DFT results

The (010) surface of Nb2Mo3Si10 (Fmmm) (8.0 Å film) was studied in PBEsol, where its surface energy σ equals 2.32 J/m².
Within r2SCAN, the ScInO (10-11) surface (R-3m, No. 166) (11.8 Å film) is found to have a work function Φ of 3.46 eV.
Within r2SCAN, Zr3Ta3Si2Ge (P-62m, No. 189) is found to have a volume of 18.1 Å³ per atom.
Within r2SCAN, a neutral Sn-on-Bi antisite in In9SnBi2 (P4/mmm) (24-atom cell) (remark: doubtful: the cells may differ in a second way, such as a distortion that only some of them made, so their differences needn't come from the stated change) is found to have a largest displacement of a host atom of 0.513 Å.
V_S^× (site 6 of 6) in Ag9BS6 (P1, No. 1) (32-atom cell, from the pure elements) was studied in r2SCAN, where its formation enthalpy equals 1.18 eV.
P_O (3-fold site) in RbH3O2 (Cc, No. 9) (1 in 12) was studied in mBJ (remark: doubtful), where its calculated largest eigenvalue gap in the neighborhood of the Fermi level equals 3.546 eV.
Si3C2Ge (P-4m2, No. 115) was studied in r2SCAN+D3(BJ)+SOC, where its electronic density of states near the Fermi level (within about 0.4 eV) equals 0.149 states/eV per atom.
Within r2SCAN, CaCu3 (R-3m, No. 166) is found to have an a-axis lattice constant of 4.126 Å, a c of 14.74 Å, a density of 5.291 g/cc, a mean NN distance of 2.524 Å and a smallest interatomic separation of 2.415 Å.
Within MS1, TaW2Mo5 (P4_2/mmc, No. 131) (remark: doubtful: it includes the strain energy of another functional's geometry) is found to have an enthalpy of formation of -0.08 eV/atom.
the η-Ti3N2 (11-20) surface (8.9 Å film) was studied in LDA, where its electronic density of states near the Fermi level (within about 0.2 eV) equals 0.625 states/eV per atom.
Al5AsSb4 (Imm2, No. 44) was studied in HSE06, where its calculated direct band gap equals 1.575 eV.
Pd substituting for Ta in Ba2LaTaO6 (R-3) (1 in 4) was studied in r2SCAN, where its cell spin magnetic moment equals 1 μ_B and its maximum atom-resolved spin moment equals 0.323 μ_B.
Sn_Ga in Ca2InGaN2 (P4mm, No. 99) (1 in 4) was studied in vdW-DF-C09 (remark: doubtful), where its electronic density of states near the Fermi level (within about 0.4 eV) equals 0.112 states/eV per atom.
Within HISS, V_Ga^× (6-fold site) in MgZnGa4O8 (C2/m, No. 12) (28-atom cell) is found to have a calculated largest eigenvalue gap in the neighborhood of the Fermi level of 2.000 eV, a calculated energy gap between occupied and unoccupied states of 0.000 eV, a cell spin magnetic moment of 3 μ_B and a maximum atom-resolved spin moment of 0.749 μ_B. Measurements on undoped Zn0.5Mg0.5Ga2O4 (alloy, spinel, Fd-3m) find a band gap of 4.75 eV (single crystal).
Mn3Sn (P63/mmc) was studied in PBEsol, where its enthalpy of formation equals 0.10 eV/atom.
TiTaNbRh (P4mm, No. 99) was studied in LDA, where its calculated band-gap energy equals 0.00 eV.